Computed values

When α-In2Se3-type monolayer Al2SSe2 (Se-Al-S-Al-Se, bottom to top) (fixed-lattice homogeneous switching) is calculated with r2SCAN (remark: not checked against measurements), the switching barrier is 204.21 meV per 5-atom cell.
When a Ga2Se3 monolayer (α-In2Se3 prototype) (under -4% biaxial strain, homogeneous polarization switching with fixed lattice constants) is calculated with HSE06 on r²SCAN+rVV10 geometries (remark: not checked against measurements; not at this method's own saddle), the switching barrier is 85.39 meV per 5-atom cell.